Calculated properties

With r²SCAN, we obtain for Rb₂AuI [Fm3̄m] (lattice parameters set to Cs₂AuI values) a calculated Eg of 3.15 eV.
Calculations on Rb₂Li₄PSb [Pmm2] with r²SCAN yield a lowest Γ-point phonon frequency excluding acoustic modes (imaginary reported as negative) of 38.63 cm-1.